crystal  space group  system  method  result
In3Ga5Se4S4  Pm  -  r²SCAN+D3(BJ)  lattice constant a 8.408 Å; lattice constant b 3.756 Å; lattice constant c 13.08 Å; density 4.721 g/cm³; mean distance to the nearest neighbour 2.416 Å; β of the conventional cell 104.5 °
tetragonal ScRh2Si2  I4/mmm  substitutional Ag impurity at the Rh site (Ag_Rh), 1 in 10  r2SCAN meta-GGA  lattice constant a 3.977 Å; lattice constant c 9.850 Å; mean distance from the doped site to its 4 nearest neighbours 2.484 Å; change in volume per atom 1.067 %
Cr3WMo2C6  P3m1  -  r2SCAN meta-GGA  lattice constant a 2.828 Å; lattice constant c 16.22 Å
orthorhombic Sr2MgAu3Al4  C222  substitutional Tl impurity at the Al site (Tl_Al) (site 1 of 3), 1 in 12  r2SCAN meta-GGA  lattice constant a 6.347 Å; lattice constant b 6.326 Å; lattice constant c 11.06 Å; mean distance from the doped site to its 4 nearest neighbours 2.811 Å; change in volume per atom 1.909 %
CaAg2SnS4  I-42m  -  HSE06 hybrid DFT  lattice constant a 6.127 Å; lattice constant c 11.07 Å; density 4.019 g/cm³; mean distance to the nearest neighbour 2.488 Å; shortest distance between two atoms 2.401 Å
Cs2Al2P2O9  P-1  -  r2SCAN meta-GGA  lattice constant a 4.928 Å; lattice constant b 7.159 Å; lattice constant c 8.062 Å
rhombohedral SrSn2As2  R-3m  substitutional Sb impurity at the Sn site (Sb_Sn), 1 in 14  r2SCAN meta-GGA  lattice constant a 4.263 Å; lattice constant c 26.84 Å; mean distance from the doped site to its 3 nearest neighbours 2.779 Å; change in volume per atom 0.486 %
delafossite copper indium oxide  -  substitutional Ni impurity at the In site (Ni_In), 1 in 7  r2SCAN meta-GGA  lattice constant a 3.261 Å; lattice constant c 17.38 Å; mean distance from the doped site to its 6 nearest neighbours 2.088 Å; change in volume per atom -3.066 %
Ti6GaN  R-3  -  r2SCAN meta-GGA  lattice constant a 7.782 Å; lattice constant c 6.947 Å; density 5.072 g/cm³; mean distance to the nearest neighbour 2.152 Å; shortest distance between two atoms 2.058 Å
15R-silicon carbide  -  substitutional Nb impurity at the Si site (Nb_Si) (site 2 of 5), 1 in 20  r2SCAN meta-GGA  lattice constant a 3.101 Å; lattice constant c 38.02 Å; mean distance from the doped site to its 4 nearest neighbours 2.049 Å; change in volume per atom 2.169 %
tetragonal BaFeP  P4/nmm  -  r2SCAN meta-GGA  lattice constant a 3.835 Å; lattice constant c 10.10 Å; density 5.010 g/cm³; mean distance to the nearest neighbour 2.548 Å; shortest distance between two atoms 2.204 Å
monoclinic ordered Hf0.625Ti0.375C  Cm  -  r2SCAN meta-GGA  lattice constant a 5.562 Å; lattice constant b 3.211 Å; lattice constant c 20.93 Å
Sr2Zn2Sb2O  P63/mmc, no. 194  boron substituting for zinc, 1/12 substitution  r2SCAN meta-GGA  lattice constant a 4.456 Å; lattice constant c 19.57 Å; mean distance from the doped site to its nearest neighbour 1.335 Å; change in volume per atom -0.574 %
cubic AgSnBi  F-43m  -  r2SCAN meta-GGA  lattice constant a 6.905 Å
MnPtCu2  P4/mmm  -  DFT (PBEsol)  lattice constant a 3.732 Å; lattice constant c 3.694 Å
Ni3Co4Ru  P4/mmm  -  DFT (PBEsol)  lattice constant a 3.502 Å; lattice constant c 6.989 Å; density 9.939 g/cm³; mean distance to the nearest neighbour 2.461 Å; mean distance from Ru to its 12 nearest neighbours 2.486 Å
hexagonal La3Y2Sn3  P63/mcm  substitutional In impurity at the Sn site (In_Sn), 1 in 12  r2SCAN meta-GGA  lattice constant a 9.311 Å; lattice constant c 6.844 Å; mean distance from the doped site to its 11 nearest neighbours 3.483 Å; change in volume per atom 0.188 %
monoclinic YbCuAl2  C2/m  -  DFT (PBEsol)  lattice constant a 9.357 Å; lattice constant b 5.402 Å; lattice constant c 8.868 Å
K3OBr  P4/mbm  -  r2SCAN meta-GGA  lattice constant a 7.319 Å; lattice constant c 5.220 Å
cubic BeCd3Te4  P-43m  substitutional Se impurity at the Te site (Se_Te), 1 in 16  HSE06 hybrid DFT  lattice constant a 6.297 Å; mean distance from the doped site to its nearest neighbour 2.276 Å; change in volume per atom -1.295 %
tetragonal Zr2Pd9Cu  P4/mmm  substitutional Y impurity at the Zr site (Y_Zr), 1 in 4  r2SCAN meta-GGA  lattice constant a 3.991 Å; lattice constant c 11.77 Å; mean distance from the doped site to its 12 nearest neighbours 2.856 Å; change in volume per atom 1.137 %
rhombohedral Rb2K2HgP2  R-3m  substitutional Al impurity at the Hg site (Al_Hg), 1 in 4  r2SCAN meta-GGA  lattice constant a 5.772 Å; lattice constant c 27.87 Å; mean distance from the doped site to its 2 nearest neighbours 2.214 Å; change in volume per atom 0.643 %
MgRuO4  -  (001)-cut slab, about 10 Å thick (on the ordered crystal's own axes)  DFT (PBEsol)  lattice constant a 4.521 Å; lattice constant b 5.607 Å; mean distance to the nearest neighbour 1.850 Å; height between the outermost atoms 9.293 Å
monoclinic Rb2ZnAsH  P21/m  substitutional Al impurity at the Zn site (Al_Zn), 1 in 6  HSE06 hybrid DFT  lattice constant a 7.197 Å; lattice constant b 4.220 Å; lattice constant c 10.38 Å; mean distance from the doped site to its nearest neighbour 1.688 Å; change in volume per atom 1.218 %